DFT results

Calculations on Tl substituting for Cd in Cd2HgO3 (R-3m) (1 in 8) with HSE06 hybrid DFT (remark: doubtful: it includes the strain energy of another functional's geometry) yield a substitution energy of 1.31 eV.

Calculations on Br_S (site 1 of 2) in Pb7 S3 Se4 (No. 12) (on 1 of 9 sublattice sites) with revTPSS (remark: doubtful: it includes the strain energy of another functional's geometry) yield a substitution energy of 0.13 eV.

Calculations on Sb_Sn (site 2 of 4) in C1 Ge1 Si6 Sn4 (No. 1) (on 1 of 12 sublattice sites) with r2SCAN meta-GGA yield a substitution energy of 0.50 eV.

With SevenNet-l3i5 (machine-learned potential), we obtain for La substituting for Hf in HfNb3O6 (R-3) (1 in 4) a substitution energy of 0.82 eV.

With DFT (PBEsol), we obtain for Ti substituting for Nb in TaNb2Mo3 (P4/mmm) (1 in 8) a substitution energy of 0.10 eV.

With AM05, we obtain for Mg_Au in Au1 K1 Se1 (No. 63) (on 1 of 8 sublattice sites) (remark: doubtful: it includes the strain energy of another functional's geometry) a substitution energy of -0.28 eV.

With SevenNet-0 (machine-learned potential), we obtain for Cl_O in Ba2 Bi1 O6 Os1 (No. 148) (on 1 of 18 sublattice sites) (remark: not the ground state) a substitution energy of 1.23 eV.

With HSE06 hybrid DFT, we obtain for Ge_Si in Al2 O5 Si1 (No. 58) (on 1 of 4 sublattice sites) a substitution energy of 3.70 eV.

With rev-vdW-DF2, we obtain for Se_S (site 1 of 2) in H1 S2 Ta1 (No. 160) (on 1 of 14 sublattice sites) a substitution energy of 0.47 eV.

With vdW-DF3-opt1, we obtain for Cu substituting for Au (site 1 of 3) in Ba3Au4 (R-3) (1 in 16) (remark: doubtful: it includes the strain energy of another functional's geometry) a substitution energy of 1.39 eV.

With SCAN+rVV10, we obtain for Ir substituting for In (6-fold site) in Ni2In3 (P-3m1) (1 in 18) (remark: doubtful: it includes the strain energy of another functional's geometry) a substitution energy of 1.76 eV.

Calculations on As_S in Ba1 In2 S2 Se2 (No. 66) (on 1 of 8 sublattice sites) with HSE06 hybrid DFT yield a substitution energy of 2.26 eV.

Calculations on As substituting for O (next to 1 Mg and 3 Nb) in Mg3Nb6O11 (P-3m1) (1 in 22) with MS0 (remark: doubtful: it includes the strain energy of another functional's geometry) yield a substitution energy of 6.37 eV.

With HSE06 hybrid DFT, we obtain for As_O in spinel zinc gallium oxide (No. 227) (on 1 of 16 sublattice sites) (remark: doubtful: it includes the strain energy of another functional's geometry) a substitution energy of 7.37 eV.

With r²SCAN+SOC, we obtain for Sn_Ga in ordered In0.75Ga0.25Bi (No. 215) (on 1 of 4 sublattice sites) (remark: doubtful: it includes the strain energy of another functional's geometry) a substitution energy of 0.02 eV.

Calculations on Au_Hg in ordered Mg0.5Cd0.25Hg0.25Se (No. 121) (on 1 of 4 sublattice sites) with r2SCAN meta-GGA yield a substitution energy of 1.53 eV.